HSE06 hybrid DFT gives Al2GaCuIr2Ti3 [Amm2, #38] a density of states N(E) averaged over approximately EF ± 0.2 eV of 0.274 states/eV per atom. DFT (PBEsol) predicts that Au5Ta [P-62m, #189] has a B0 of 197 GPa. HSE06 hybrid DFT predicts that NiPd6Co2 [Fmmm, #69] (remark: doubtful: the cells may be in different spin or electronic states, so their differences needn't come from the stated change) has a density of states N(E) averaged over approximately EF ± 0.2 eV of 0.298 states/eV per atom, a spin polarization P close to the Fermi level of -34.84 % and a largest local magnetic moment (spin contribution) of 2.419 μ_B. SOGGA gives Sr2SbBr [I41/amd] a ΔHf of -1.49 eV per atom. HSEsol gives AuNb4 [C2/m, #12] a density of states N(E) averaged over approximately EF ± 0.2 eV of 0.722 states/eV per atom. MACE-MPA-0 (machine-learned potential) gives NiRhMo2 [I4/mmm, #139] a lowest zone-center optical phonon frequency (negative if imaginary) of 110.0 cm-1. PBEsol+DMFT gives Al4Ni2CoRu [P4/mmm, #123] a largest long-lived d-shell local moment in the paramagnetic state of 0.353 μ_B and a maximum short-time (τ = 0) d-shell moment of 1.351 μ_B. mBEEF gives a W_Hf[0] center in WNb2HfN2 [P4mm, #99] (24-atom cell, from the pure elements) (remark: doubtful: it includes the strain energy of another functional's geometry) a defect formation energy of 2.35 eV.